Simulation summary

| Crystal | Case | Theory | Remark | C_Q (e²qQ/h) of ¹⁷O [MHz] | Asymmetry parameter η of the electric field gradient tensor |
|---|---|---|---|---|---|
| amorphous ternary oxide containing gallium and zinc in a mole ratio of 1 to 1 | O atom (bonded to 1 Ga and 2 Zn at 1.80 to 1.95 Å), defect-free, quenched sample 4 | r2SCAN meta-GGA | such values missed their lab check; a learned potential made the glass | 5.27 | 0.55 |